Computed values

formula & symmetry & case & method & result \\
\hline
Li2ZnBr4 & No. 31 & wavelength: 1550 & at 1550 nm, r²SCAN carried to HSE06's gap by Miller's rule & largest phase-matched effective d at 1550 nm 0.09 pm/V; phase-matched d²/n³ at 1550 nm 0.00 pm²/V²; powder's d at 1550 nm 0.54 pm/V; largest d for like polarisations at 1550 nm 0.97 pm/V \\
Na2As2SeS3 & No. 1 & wavelength: 1550 & at 1550 nm, r²SCAN carried to HSE06's gap by Miller's rule & largest phase-matched effective d at 1550 nm 16.31 pm/V; phase-matched d²/n³ at 1550 nm 20.28 pm²/V²; powder's d at 1550 nm 38.74 pm/V; d for like polarisations at 1550 nm in the best direction 88.56 pm/V \\